Calculated properties

| Formula | Functional | Remark | d_min(adatom–Ta) at the saddle point of the lowest-energy hopping path [Å] | Adatom height at the transition state of the easiest hop, relative to the clean surface's outermost atom [Å] | QTAIM (Bader) charge at the saddle point of the lowest-barrier hop [e] | Size of the adatom's Hirshfeld spin moment at the activated state of the easiest hop [μB] |
|---|---|---|---|---|---|---|
| a single W adatom on Cu(111) with Ta in a quarter of its top layer | r²SCAN+rVV10 | a lower site may have been missed; the added element's arrangement is assumed | 2.32 | 1.62 | 0.10 | 0.00 |
| single W adatom on the Ta(110) surface whose outermost layer is one-quarter Cr | DFT (PBEsol) | the added element's arrangement is assumed | 2.40 | 1.79 | -0.46 | 0.21 |